PET-OMat-S (machine-learned potential) predicts that NaK2Br3 (space group Immm) has a Debye temperature from elastic constants of 174.1 K.
MACE-MPA-0+D3(BJ) (machine-learned potential) gives Cd2AgCuBa2S5 (space group Cm) (+2.25% biaxial strain in the (001) plane, other dimensions held) (remark: without LO-TO splitting) an ω_max(Γ) of 279 1/cm.
optB86b-vdW gives AlNiCoNb (space group F-43m) (at 3 GPa) a mean atomic volume of 12.9 Å^3/atom.
optB88-vdW gives Sn3S2Se (space group Cmcm) a computed energy band gap of 0.00 eV.
rev-vdW-DF2 gives CdMgSeS (space group P1) (remark: doubtful: it includes the strain energy of another functional's geometry) a mixing energy relative to MgCdS2 and MgCdSe2 in the P1 structure of -4.934 meV/atom.
GGA-PBEsol predicts that Na2PbS2 (space group P-3m1) (remark: without LO-TO splitting) has an ω_max(Γ) of 242 1/cm.
r2SCAN+SOC gives BePb4SSe4 (space group R3m) a computed energy band gap of 0.77 eV.
MACE-MPA-0 (machine-learned potential) gives Mg3CaGe8 (space group R-3m) a single-crystal elastic constant C44 of 18.47 GPa, a Poisson's ratio (Voigt–Reuss–Hill average) of 0.319, a longitudinal wave velocity of the polycrystalline aggregate of 4.299 km/s, a transverse sound velocity v_t of the polycrystalline aggregate of 2.215 km/s and a Debye temperature from elastic constants of 263.7 K.
GGA-PBEsol gives Be5MgS2Te4 (space group P3m1) (-1.5% uniaxial strain along [0001]) (remark: without LO-TO splitting) an ω_max(Γ) of 617 1/cm.
GLLB-SC gives Zn3PbSSe3 (space group Pmm2) a computed E_g^dir of 2.269 eV.
GGA-PBEsol predicts that TeO3 (space group R-3c) (-1.5% biaxial strain in the (11-20) plane) has a minimum optical phonon frequency ω_min at the Γ point (imaginary modes negative) of 198.8 1/cm, a ⟨ε_∞⟩ of 5.233 and a long-wavelength refractive index n_∞ averaged over polarisation directions of 2.288.
GGA-PBEsol predicts that Rb2CdO2 (space group Ibam) (on the lattice of Rb2ZnO2) has an ε_s of 10.6.
HSE06 gives Pt (space group R-3m) a near-Fermi-level density of states (DOS, window half-width ≈ 0.2 eV) of 1.186 states/eV per atom and an average Fermi velocity of 5.381 10⁵ m/s.
HSE06+D3(BJ) predicts that H2GaCl5 (space group P1) has a computed E_g^dir of 5.869 eV.
BEEF-vdW predicts that SrHgCu2As2 (space group P-3m1) has a mean atomic volume of 21.3 Å^3/atom.
GGA-PBEsol predicts that SnBaF6 (space group Fm-3m) has an ε_s of 4.9.
GGA-PBEsol predicts that SnCd2GeP4 (space group I-4) (+2.4% biaxial strain in the (100) plane) has a minimum optical phonon frequency ω_min at the Γ point (imaginary modes negative) of 59.54 1/cm.
HISS predicts that SnCdCu2S2Se2 (space group Fmm2) has a mean atomic volume of 22.8 Å^3/atom.
HSE06 predicts that Mg2GeO4 (space group Imma) (on the lattice of Mg2SiO4) has a computed E_g^dir of 5.364 eV. Experimentally, Mg2GeO4 (spinel, Fd-3m) has an optical gap of 5.1 eV (film, spectroscopic ellipsometry).
PET-OMAD-S+D3(BJ) (machine-learned potential) predicts that As4Se3Te3 (space group Cm) (-1% biaxial strain in the (100) plane) has a mean atomic volume of 23.2 Å^3/atom.
TPSSh predicts that PbRb2O3 (space group Cmc21) (on the lattice of Cs2PbO3) has a computed E_g^dir of 2.280 eV.
r2SCAN+SOC predicts that Au3Sc4 (space group R-3m) has a ΔH_f of -0.75 eV per atom.
r²SCAN predicts that WGe2 (space group I4/mmm) has a mean atomic volume of 15.1 Å^3/atom.
PBEsol+DMFT predicts that YRh2Sn (space group I4/mmm) has a computed energy band gap of 0.00 eV.